First-principles data

Within LAK on r2SCAN geometries, an O atom (bonded to 3 In and 1 Zn; 3.42 Å from the defect) at an O vacancy (charge +2; the missing O was bonded to 1 In and 2 Zn; nearest metals Zn at 2.0 Å, Zn at 2.1 Å, In at 2.3 Å, Zn at 3.2 Å and In at 3.6 Å) in amorphous InZnO_x (In/Zn = 5/1) (remark: such values missed their lab check; a learned potential made the glass) is found to have a ¹⁷O C_Q of 3.11 MHz.
Within r2SCAN, an O atom (bonded to 2 In, 1 Ga and 1 Zn; 2.87 Å from the defect) at an O vacancy (charge +2; the missing O was bonded to 2 In, 1 Ga and 1 Zn; nearest metals In at 2.3 Å, Zn at 2.3 Å, In at 2.9 Å, Ga at 2.9 Å and Ga at 3.4 Å) in amorphous In-Ga-Zn oxide (In:Ga:Zn = 2:3:1) (remark: such values missed their lab check; a learned potential made the glass) is found to have a ¹⁷O C_Q of 3.27 MHz and a ηQ of 0.59.
An O atom (bonded to 3 Ga; 2.74 Å from the defect) (the higher in coupling of 2 such) at interstitial H (charge -1; as H on metal; nearest metals Ga at 1.6 Å, Ga at 1.8 Å, Ga at 2.8 Å, Ga at 2.8 Å and Ga at 3.0 Å) in Ga2O3 with an amorphous structure was studied in HSE06 on r2SCAN geometries (remark: such values missed their lab check; a learned potential made the glass; usually not the lowest form at this charge; includes a lasting rearrangement of the glass), where its ¹⁷O C_Q equals 6.31 MHz.
An O atom (bonded to 2 Ga and 1 Zn; 3.83 Å from the defect) at interstitial H (charge +1; as a hydroxyl; nearest metals Ga at 2.4 Å, Ga at 2.4 Å, Ga at 2.8 Å, Ga at 3.0 Å and Ga at 3.1 Å) in amorphous Ga-Zn oxide (Ga:Zn = 5:1) was studied in LAK on r2SCAN geometries (remark: such values missed their lab check; a learned potential made the glass), where its ¹⁷O C_Q equals 4.90 MHz.
An O atom (bonded to 3 In; 3.29 Å from the defect) at an O vacancy (charge 0; the missing O was bonded to 3 In; nearest metals In at 1.6 Å, In at 1.9 Å, In at 2.3 Å, In at 3.3 Å and In at 3.5 Å) in amorphous InGaO_x (In/Ga = 2/1) was studied in LAK on r2SCAN geometries (remark: such values missed their lab check; a learned potential made the glass; the sign means little, as η is near 1), where its ¹⁷O C_Q equals -3.21 MHz.
Within HSE06 on r2SCAN geometries, an O atom (bonded to 4 Zn; 3.20 Å from the defect) at interstitial H (charge +1; as a hydroxyl; nearest metals Zn at 2.3 Å, Zn at 2.4 Å, Zn at 2.8 Å, Zn at 2.9 Å and In at 2.9 Å) in amorphous In-Ga-Zn oxide (In:Ga:Zn = 1:3:6) (remark: such values missed their lab check; a learned potential made the glass) is found to have a ¹⁷O C_Q of -1.06 MHz.
An O atom (bonded to 1 In and 3 Zn; 3.13 Å from the defect) at interstitial H (charge -1; as H on metal; nearest metals Zn at 1.7 Å, Zn at 1.7 Å, Zn at 1.7 Å, Zn at 3.3 Å and Zn at 3.4 Å) in amorphous InZnO_x (In/Zn = 1/5) was studied in HSE06 on r2SCAN geometries (remark: such values missed their lab check; a learned potential made the glass; usually not the lowest form at this charge), where its ¹⁷O C_Q equals 1.80 MHz.
Within LAK on r2SCAN geometries, an O atom (bonded to 2 Ga and 2 Zn; to 2 Ga and 1 Zn without the defect; 3.23 Å from the defect) at an O vacancy holding one H (charge -1; as H on metal; the missing O was bonded to 1 Ga and 3 Zn; nearest metals Ga at 1.8 Å, Zn at 2.1 Å, Zn at 2.2 Å, Zn at 2.8 Å and Zn at 3.2 Å) in amorphous GaZnO_x (Ga/Zn = 1/2) (remark: such values missed their lab check; a learned potential made the glass; metals trap two of the electrons, and in HSE06 such forms are almost never as stable as charge +1; the sign means little, as η is near 1) is found to have a ¹⁷O C_Q of 2.28 MHz.